We ran r2SCAN+rVV10, without spin-orbit coupling, averaged at 300 K, over all directions on half-Heusler ScPtSb [F-43m, cubic] and found that its mean hole mass is 0.35 mₑ.
When Ag2Al2SeS3 [C2] is calculated with r2SCAN+rVV10, without spin-orbit coupling, averaged at 300 K, over all directions, the mean hole mass is 1.79 mₑ.
When calcium orthostannate [Pbam, orthorhombic] is calculated with r2SCAN+rVV10, averaged at 300 K, the mean hole mass is 2.89 mₑ.
When Ca₂ZnSi₂O₇ [P-42₁m, tetragonal] is calculated with r2SCAN+rVV10, averaged at 300 K, the mean hole mass is 3.92 mₑ.
When CdBe₂Se₃ [Fdd2, orthorhombic] is calculated with r2SCAN+rVV10, averaged at 300 K, the mean hole mass is 0.71 mₑ.
When NaTlS3 [Cmc21] is calculated with r2SCAN+rVV10, without spin-orbit coupling, averaged at 300 K, over all directions, the mean hole mass is 1.30 mₑ.
When Ca₂SbH [P4/nmm, tetragonal] is calculated with r2SCAN+rVV10, without spin-orbit coupling, averaged at 300 K, over all directions, the mean hole mass is 0.45 mₑ.
We ran r2SCAN+U+rVV10, without spin-orbit coupling, averaged at 300 K, over all directions on 2H-barium nickelate [P6₃/mmc, hexagonal] and found that its mean hole mass is 3.18 mₑ.
When CsCd(NO3)Cl2 [P63/mmc] is calculated with r2SCAN+rVV10, averaged at 300 K, the mean hole mass is 26.48 mₑ.
When Sc₂MoO₆ [P321, trigonal] is calculated with r2SCAN+rVV10, without spin-orbit coupling, averaged at 300 K, over all directions, the mean hole mass is 5.22 mₑ.
When beta-copper(I) thiocyanate [P6₃mc, hexagonal] is calculated with r2SCAN, averaged at 300 K, over all directions, the mean hole mass is 1.06 mₑ.
When MgZnS₂ [P-4m2, tetragonal] is calculated with r2SCAN, averaged at 300 K, over all directions, the mean hole mass is 1.13 mₑ.
We ran r2SCAN+rVV10, averaged at 300 K on ditellurium pentoxide [P2₁, monoclinic] and found that its mean hole mass is 3.63 mₑ.
Measurements on ZnGeP2 (I-42d) find a hole mass of 0.5 m_e (260 to 430 K, transport). We ran r2SCAN, without spin-orbit coupling, averaged at 300 K, over all directions on chalcopyrite ZnGeP2 [I-42d] and found that its mean hole mass is 0.39 mₑ.
We ran r2SCAN+rVV10, averaged at 300 K on calcium metasilicate-walstromite and found that its mean hole mass is 3.11 mₑ.
When NaTbO2 [I41/amd] is calculated with r2SCAN, averaged at 300 K, over all directions, the mean hole mass is 0.96 mₑ.